Computed values

rhombohedral BaTiH4 (R-3m, rhombohedral), V_Ba⁰, 42 atoms/cell by OFR2 (remark: doubtful: the cells may differ in a second way, such as a distortion that only some of them made, so their differences needn't come from the stated change) => DOS within ~0.4 eV of E_F 0.122 states/eV per atom
tetragonal Co2PtAl3 (101) (P4/mmm, tetragonal), thickness t = 10.7 Å by PBEsol => work function φ 4.08 eV
monoclinic Mn2CoNi (C2/m, monoclinic) by MACE-MPA-0 (machine-learned potential) => G_VRH 72.75 GPa, modulus of elasticity (Hill average) 158.0 GPa, maximum zone-centre vibrational frequency of the computational cell 249.7 1/cm, ν_VRH 0.086, polycrystalline longitudinal sound velocity 4.433 km/s, transverse wave speed c_T in a polycrystalline solid 2.984 km/s
orthorhombic Hf2WTiO8 (100) (Imm2, orthorhombic), thickness t = 10.0 Å by LDA => DOS within ~0.2 eV of E_F 0.575 states/eV per atom, spin polarization around the Fermi energy 4.60 %, highest spin magnetic moment among all atomic sites 0.638 Bohr magnetons